Calculated properties

- gas-phase dissociative ionization e⁻ + ZrMeF2 → ZrMeF⁺ + F + 2 e⁻: CCSD(T)//ωB97X-D3(BJ) (remark: not checked against measurements) thermodynamic energy threshold E_thr at 0 K 13.67 eV
- clean Mo(110) vs. amorphous SiO2 with 4.1 OH/nm², initial uptake of MoO2Cl2 after the inhibitor hexamethyldisilazane (100 Pa; a layer with a one-molecule gap in each cell wherever it stays), precursor at 10 Pa: transition-state theory on optB88-vdW//r2SCAN+rVV10 (no better than guessing on published processes) (remark: r2SCAN+rVV10 missed its lab check on sticking probabilities; first steps on ideal surfaces, not a film's selectivity; one patch of a glass that a learned potential made; the reference surface relaxed to a lower form; the slab has a lower form; this approach missed its lab check on selectivity) log10(R_Mo(110)/R_SiO2) for uptake at 250 °C 5.6
- isolated Cr⁰–Tc⁰ atom pair, lowest electronic state found, head-on collision, by centre-of-mass energy: scalar-relativistic ωB97M-V (remark: not checked against measurements) distance of closest approach at 1000 eV 0.592 angstrom, distance of closest approach at 3000 eV 0.4104 angstrom
- Y–O bond cleavage in the yttrium silicate cluster model Y(OH)2(H2O)–OSi(OH)3 by HF with H3O⁺ in aqueous solution, 3 further explicit waters, etchant at 1 mol/L, its parts already together, a path on which the metal first binds the new group: ωB97M-V/C-PCM//B3LYP-D4 (remark: this method missed its lab check; the change with temperature is unreliable; the metal has fewer neighbors than in many solids, so may react far more easily than its film; the metal may hold too few waters; ωB97M-V's barriers on metals are below measured ones; forms with a further bridge, which can be much lower, were left out) common logarithm of the transition-state theory (TST) rate per bond per second with 1 molar pre-associated etchant at 80 °C 1.8